## Al2CO (space group I-42d), S substituting for O, 1 in 8
MS2 results
calculated widest gap near the Fermi level: 1.578 eV
calculated gap between filled and empty levels: 1.578 eV

## monoclinic BaAgAuS$_{2}$ (space group C2/m), neutral Ag vacancy (VAg), periodic cell with 30 atoms
PBEsol results
calculated widest gap near the Fermi level: 0.765 eV
calculated gap between filled and empty levels: 0.000 eV

## triclinic Pb$_{7}$SeTe$_{6}$ (space group P$\bar{1}$)
TPSS results
calculated widest gap near the Fermi level: 0.767 eV
calculated gap between filled and empty levels: 0.767 eV

## Sn2S3Te, Bi substituting for Sn (next to 4 S and 2 Te) in a sheet, 1 in 12
HISS results
calculated widest gap near the Fermi level: 0.830 eV
largest spin moment on one atom: 0.198 μB

## monoclinic Sb$_{3}$AsSe$_{6}$ (space group P2$_{1}$/m), Sn dopant on an As site (SnAs), 1 of 4 replaced
OFR2 results
calculated widest gap near the Fermi level: 0.362 eV
calculated gap between filled and empty levels: 0.000 eV

## H4Mn2P2SO9 (space group P1), close pair
PBEsol results
remark: not the ground state
calculated widest gap near the Fermi level: 0.523 eV
calculated gap between filled and empty levels: 0.523 eV

## RbK2SbBr6 (space group R3), neutral K vacancy (site 1 of 2), 40-atom simulation cell
r²SCANh results
remark: doubtful: the run may have ended in a false, metastable or unconverged electronic or spin state
calculated widest gap near the Fermi level: 3.365 eV
calculated gap between filled and empty levels: 0.344 eV
largest spin moment on one atom: 0.058 μB

## trigonal Mg$_{2}$SiO$_{4}$ (space group P$\bar{3}$m1)
HSEsol results
calculated widest gap near the Fermi level: 6.558 eV
calculated gap between filled and empty levels: 6.558 eV
experimental value: Mg2SiO4 (forsterite, Pnma): band gap 8.7 eV (300 K, normal-incidence specular reflectance)

## CsNaPb2Br6 (space group R3)
HSE06 results
calculated widest gap near the Fermi level: 3.267 eV
calculated gap between filled and empty levels: 3.267 eV

## trigonal W$_{2}$SeTe$_{3}$ (space group P$\bar{3}$m1)
r²SCAN+rVV10 results
calculated widest gap near the Fermi level: 0.534 eV
calculated gap between filled and empty levels: 0.534 eV

## cubic CaPd$_{3}$Ti$_{4}$O$_{12}$ (space group Im$\bar{3}$), vanadium dopant on a Ti site, 1 of 8 replaced
AM05+U+SOC results
calculated widest gap near the Fermi level: 0.447 eV
calculated gap between filled and empty levels: 0.447 eV

## monoclinic K$_{2}$MoO$_{2}$S$_{2}$ (space group C2/c), neutral Mo self-interstitial (Mo$_{i}$), periodic cell with 28 atoms
DD-RSH-CAM results
calculated widest gap near the Fermi level: 3.212 eV
calculated gap between filled and empty levels: 3.212 eV
net spin moment of the cell: 2 μB
largest spin moment on one atom: 1.309 μB